bare α-Al2O3(0001), Cl atom (bonded to Al of the surface) of reacted SnCl4 (split into Cl3Sn (on Al and O) and Cl (on Al)), coverage 0.73 per nm²
functional: HSE06 ΔSCF on r²SCAN+rVV10 geometries
remark: its lab check passed, but had no case like this; other products may be lower
Cl 2p3/2 binding energy (referenced to the vacuum level of the adsorbate-free surface, calibrated to one measured line): 202.96 eV

low-cristobalite SiO2 (101) facet terminated by single silanols at 4.9/nm², Cl atom (in Cl3HMoO; bonded to Mo; one of 3 alike) of the adsorbed product of the step O-MoCl4* + H2O → O-MoCl3(OH)* + HCl (earlier: MoCl5 binds at O-H and loses Cl as HCl), adsorption density 0.61 nm⁻²
functional: PBEsol ΔSCF on r²SCAN+rVV10 geometries
remark: its lab check passed, but had no case like this; the product may have lower forms
Cl 2p3/2 binding energy (referenced to the vacuum level of the adsorbate-free surface, calibrated to one measured line): 204.63 eV

Ru(0001), with a quarter layer of O in hcp hollows (2×2), Cl atom (bonded to 3 Ru of the surface) of reacted WOCl4 (split into Cl3OW (on O and Ru) and Cl (on Ru)), coverage 0.99 per nm²
functional: r²SCAN ΔSCF on r²SCAN+rVV10 geometries
remark: its lab check passed, but had no case like this; other products may be lower
binding energy Eb of the chlorine 2p3/2 level with respect to the Fermi energy after calibration to one experimental line: 198.41 eV

O-covered Mo(110) (0.50 ML, threefold sites, 2×1), Cl atom (in Cl3Hf; bonded to Hf) of the adsorbed product of the step HfCl4 → HfCl3* + Cl*, adsorption density 0.89 nm⁻²
functional: PBEsol ΔSCF on r²SCAN+rVV10 geometries
remark: its lab check passed, but had no case like this; the product may have lower forms
binding energy Eb of the chlorine 2p3/2 level with respect to the Fermi energy after calibration to one experimental line: 199.03 eV